When an ordered alloy with Ga substituting for 1 of 16 Ge atoms in germanium (Ge) [Fd-3m, No. 227] (neutral Ge15Ga cell of symmetry F-43m, in shear on (111) along [11-2], other stresses relaxed) is calculated with GGA-PBEsol, the shear component of the Cauchy stress at an imposed shear strain of 1.4% is 0.42 GPa, the shear component of the Cauchy stress at an imposed shear strain of 3.5% is 1.08 GPa, the shear component of the Cauchy stress at an imposed shear strain of 7% is 2.06 GPa, the shear component of the Cauchy stress at an imposed shear strain of 10.5% is 3.00 GPa, the shear component of the Cauchy stress at an imposed shear strain of 14% is 3.79 GPa and the shear component of the Cauchy stress at an imposed shear strain of 17.5% is 4.35 GPa.